Calculated properties

r2SCAN meta-GGA predicts that non-crystalline GeSbSe (atomic ratio Ge:Sb:Se = 25:20:55) (remark: a learned potential made the glass) has a total dielectric constant (electronic + ionic) of 20.5. r2SCAN meta-GGA gives non-crystalline Si–B–Mg–O–N (25.9 at.% Si, 8 at.% B, 6 at.% Mg, 40.9 at.% O and 19.2 at.% N) (remark: a learned potential made the glass) a total dielectric constant (electronic + ionic) of 6.03.